| Crystal | Space group | Case | Functional | Remark | Result |
|---|---|---|---|---|---|
| the reaction SiFI* → SiI* + F* on Si/Ti-terminated C54-TiSi2(131) (axes a < b < c) | - | - | harmonic transition-state theory on RPBE//rev-vdW-DF2 | - | log10 of the rate constant of the forward reaction in s⁻¹ at 200 °C 11.6; log10 of the rate constant of the forward reaction in s⁻¹ at 300 °C 11.9; log10 of the rate constant of the forward reaction in s⁻¹ at 400 °C 12.0 |
| O_i defect in amorphous In-Ga oxide, cation ratio In:Ga = 1:5 | - | charge -1, with O bonded to Ga at 2.08 Å, Ga at 2.11 Å | r2SCAN | a learned potential made the glass | Bader charge q_Bader of that O -0.86 e |
| monoclinic HfO2 | - | oxygen–hafnium divacancy, charge -1, spin 1/2, on the O site with 3 Hf at a mean 2.08 Å, about C1 symmetry, nucleus: Hf with 7 O at 2.04 to 2.26 Å, 4.6 Å from the atom with the most spin | HSE06 | this charge is never the stable one; the isotropic part lacks core polarization | hafnium-177 hyperfine interaction tensor eigenvalue closest to zero 1.75 MHz; hafnium-177 hyperfine interaction tensor eigenvalue with the middle absolute value 1.77 MHz; ¹⁷⁷Hf principal hyperfine coupling constant (largest in magnitude) 3.88 MHz |
| clean Mo(110) | - | reaction Mo(CO)6 → Mo(CO)5* + CO* at a full inhibitor layer of butanoic acid (bound by nPrCOOH → C4H7O* + O* + ½ H2; 3.9 per nm²), 1.54 nm² cell, gas at 10 Pa | transition-state theory on rev-vdW-DF2//r2SCAN+rVV10 | not checked against measurements; an unconfirmed saddle; the inhibitors move aside, over an unknown barrier; with estimated vibrations | log10 of the net rate per site in s⁻¹ at 150 °C, ignoring competing reactions -23.1; log10 of the net rate per site in s⁻¹ at 250 °C, ignoring competing reactions -19.4; log10 of the net rate per site in s⁻¹ at 350 °C, ignoring competing reactions -16.9 |
| C15 Al2Sc | Fd-3m | (110) top surface, current along [1-10], single crystal with fully diffuse surfaces | r2SCAN + a Boltzmann size-effect model | not checked against measurements; its bulk resistivity comes from a calculation that missed its lab check | 295 K resistivity of a 5 nm-thick film 30.3 uOhm cm; 295 K resistivity of a 10 nm-thick film 23.1 uOhm cm; 295 K resistivity of a 20 nm-thick film 19.3 uOhm cm |
| a-In-Zn-O with an In:Zn atomic ratio of 1:1 | - | - | HSE06 | a learned potential made the glass | atomic contribution of In to the conduction-band edge state 31 %; atomic contribution of Zn to the conduction-band edge state 20 %; atomic contribution of O to the conduction-band edge state 49 % |
| a-In–Ga–Zn–O with cation ratio In:Ga:Zn = 2:1:1 | - | O atom (bonded to 1 In and 2 Ga; 3.80 Å from the defect) at an O vacancy holding one H (charge -1; as H on metal; the missing O was bonded to 1 In, 1 Ga and 1 Zn; nearest metals In at 2.2 Å, In at 2.6 Å, Ga at 3.3 Å, Zn at 3.6 Å and Ga at 3.8 Å) | HSE06 on r2SCAN geometries | such values missed their lab check; a learned potential made the glass; it may ionize in a larger cell; metals trap two of the electrons, and in HSE06 such forms are almost never as stable as charge +1; includes a lasting rearrangement of the glass | C_Q(¹⁷O) 6.05 MHz |
| bare W(110) | - | C atom (in C8H13Pt; bonded to 3 C and Pt) of reacted Pt(MeCp)Me3 (split into C8H13Pt (on W) and CH3 (on W)), coverage 0.88 per nm² | r2SCAN ΔSCF on r2SCAN+rVV10 geometries | its lab check passed, but had no case like this; other products may be lower | Fermi-referenced C 1s XPS binding energy calibrated to a single measured peak 284.50 eV |
| SiCH3 on a tetragonal MoSi2(110) surface terminated by both Mo and Si atoms | - | - | rev-vdW-DF2 | - | shortest Si-Si bond length at the adsorbate/surface interface 2.26 Å; nearest-neighbour Si_ads–Mo_surf distance 2.85 Å; C–H bond distance in the adsorbate 1.10 Å; C–Si bond distance in the adsorbate 1.89 Å |
| wurtzite AlN | P63mc | interstitial H, net spin 1 μB at charge 0 and 0 μB at charge -1 | HISS | one charge is never the lowest (negative U); such values missed their lab check | vertical emission energy for recombination of a conduction band electron with the defect in charge state 0 2.23 eV; vertical optical ionization energy, electron to the conduction band, initial charge state -1 5.19 eV; vertical luminescence energy for valence-band hole capture, initial defect charge -1 1.43 eV; vertical excitation energy from the VBM to the defect level, initial charge state 0 4.39 eV |
| reaction 3 Rh(CH2CHCH2)(CO)2(g) + 4/3 Si3H8(g) → Rh3Si4(s) + 3 CH3CHCH2(g) + 6 CO(g) + 23/6 H2(g) | - | - | optB88-vdW//rev-vdW-DF2 | this method missed its lab check, putting depositions too far uphill | electronic reaction energy ΔE_r -3.42 eV; reaction free energy ΔG(T = 200 °C, p_i = 1 bar for each gas) -8.52 eV; reaction free energy ΔG(T = 300 °C, p_i = 1 bar for each gas) -9.53 eV; reaction free energy ΔG(T = 400 °C, p_i = 1 bar for each gas) -10.53 eV |
| InGaZnO4 (amorphous, quench rate = 270 K/ps) | - | O atom (neighbours Ga at 1.84 Å (which has 4 O), Ga at 1.95 Å (5 O), In at 2.13 Å (5 O)), defect-free, quenched sample 3 | r2SCAN | not checked against measurements; a learned potential made the glass | ΔE_B(O 1s, initial state) with respect to the pristine-film O average 0.13 eV |
| the reaction 1/2 [RhCl(CO)2]2(g) + 2 AlI3(g) → RhAl(s) + AlClI2(g) + 2 CO(g) + 2 I2(g) | - | - | RPBE//rev-vdW-DF2 | this method missed its lab check, putting depositions too far uphill | electronic reaction energy ΔE_r 2.30 eV; reaction free energy ΔG(T = 200 °C, p_i = 1 bar for each gas) 0.64 eV; reaction free energy ΔG(T = 300 °C, p_i = 1 bar for each gas) 0.32 eV; reaction free energy ΔG(T = 400 °C, p_i = 1 bar for each gas) 0.01 eV |
| bcc Mo(110) / 3 atomic planes of N-terminated rock-salt TiN(111) / fcc Cu(111) junction | - | listed from the bottom up, matched at 10:9:12 surface cells, strained by up to 1.9%, each crystal's close-packed rows turned from the last one's by 0° then 29° | r2SCAN | this method missed its lab check; an idealized interface | work of adhesion per unit area between the lower molybdenum crystal and TiN 8.17 J/m²; work of adhesion between the TiN and the upper Cu 2.14 J/m² |
| TiN(100) (clean surface) | - | intact adsorbed NEt3, coverage 0.86 per nm² | r2SCAN on r2SCAN+rVV10 geometries | - | electron work function (EWF) with adsorbate 2.05 eV |
| single molybdenum adatom at the B-type step edge, with its triangular microfacet, on rhodium (111) | - | - | transition-state theory on PBEsol | the same calculation in r2SCAN+rVV10 missed its lab check on barriers; the adatom is metastable, as it's lower once it enters or rearranges the surface | terrace diffusion hop rate per path at 25 °C 150000 s⁻¹; terrace diffusion hop rate per path at 100 °C 4.4e+06 s⁻¹; terrace diffusion hop rate per path at 250 °C 2.1e+08 s⁻¹; terrace diffusion hop rate per path at 400 °C 1.9e+09 s⁻¹ |
| polar orthorhombic (Pca21) Hf0.5Zr0.5O2 with Ca on 3.12% of the cation sites and compensating vacancies on 1.56% of the O sites | - | (001) film at -1% biaxial strain, one quasi-random Zr16Hf15CaO63 cell, uniform polarization reversal with the polar and spacer layers swapping roles | HSE06 on r2SCAN+rVV10 geometries | - | theoretical band gap (at the transition state) 5.4 eV |
| NH2/NH-terminated amorphous Si3N4 (4.3 NH2/nm², 4.3 NH/nm²) | - | bis(ethylcyclopentadienyl)ruthenium adsorbed on a full inhibitor layer of CF3COOH (bound by CF3COOH + NH2* → C2O2F3* + NH3; 3.4 per nm²), 1.16 nm² cell | transition-state theory on ωB97M-V//r2SCAN+rVV10 | not checked against measurements; one patch of a glass that a learned potential made; the slab has a lower form; with estimated vibrations | Arrhenius activation energy of molecular desorption at 250 °C 0.72 eV; log10[k_des,mol (s⁻¹)] at 150 °C 9.7; log10[k_des,mol (s⁻¹)] at 250 °C 11.4; log10[k_des,mol (s⁻¹)] at 350 °C 12.4 |
| gas-phase dissociative electron attachment e⁻ + MoO2EtCl → Mo(O)EtCl⁻ (rearranged) + O | - | - | ωB97M-V//ωB97X-D3(BJ) | not checked against measurements; unsure, as CCSD(T) disagrees | reaction threshold energy from thermochemistry at 0 K 3.74 eV |
| clean Ru(0001) | - | HfI4 adsorbed on a full inhibitor layer of butanal (bound by butanal → C4H7O* + ½ H2; 3.8 per nm²), 1.57 nm² cell | optB88-vdW//r2SCAN+rVV10 | not checked against measurements; it binds more strongly between the inhibitors | molecular adsorption energy, E(surface + molecule) − E(surface) − E(molecule) -0.75 eV |
| the intermediate in the aqueous oxidation of the Si-H bond of SiF3-H by peracetic acid | - | 3 further explicit waters, etchant at 1 mol/L, multistep oxidation; at this point: adduct | ωB97M-V/SMD//B3LYP-D4 | - | Si-H Wiberg bond order (bond to the leaving group) 0.80; intrinsic atomic orbital (IAO) charge on the Si center 1.78 e; partial charge on the leaving hydrogen from intrinsic atomic orbital analysis -0.24 e; bond order (Wiberg) of the new Si–O linkage 0.50 |
| amorphous Ga2O3 | - | H atom (of a hydroxyl; nearest O at 1.014 and 1.56 Å; its O has Ga at 1.90 Å (which has 4 O), Ga at 1.91 Å (5 O)) at an O vacancy holding two H (charge +2; as one H on metal and a hydroxyl; the missing O was bonded to 4 Ga; nearest metals Ga at 1.8 Å, Ga at 2.1 Å, Ga at 2.2 Å, Ga at 2.4 Å and Ga at 3.3 Å) | HSE06 on r2SCAN geometries | such values missed their lab check, which had only other elements; a learned potential made the glass | ²H QCC (C_Q) 0.157 MHz; electric-field-gradient (EFG) asymmetry η 0.13 |
| polar orthorhombic (Pca21) HfO2 with Ca on 3.12% of the cation sites and compensating vacancies on 1.56% of the O sites | - | (001) film at +1% biaxial strain, one quasi-random Hf31CaO63 cell, uniform polarization reversal with the polar and spacer layers swapping roles | r2SCAN+rVV10 | this method missed its lab check; real films switch at far lower fields | intrinsic coercive field from max. dE/dP along the path, forward switching 24.3 MV/cm; ideal coercive field from the steepest point of the switching energy profile, backward 16.2 MV/cm |
| amorphous SiO2 with a methylated surface, used as a model of SiOCH, having 2.8 Si-CH3 and 1.4 OH per square nanometer | - | tris(acetylacetonato)ruthenium adsorbed on a full inhibitor layer of (dimethylamino)trimethylsilane (bound by SiMe3(NMe2) + H* → SiC3H9* + C2H7N; 0.7 per nm²), 1.45 nm² cell, gas at 10 Pa | transition-state theory on optB88-vdW//r2SCAN+rVV10 | not checked against measurements; crowded by its periodic images; one patch of a glass that a learned potential made; the slab may have a lower form; with estimated vibrations | common logarithm of the fraction of sites occupied by the intact molecule at equilibrium at 250 °C, disregarding reactions -1.6 |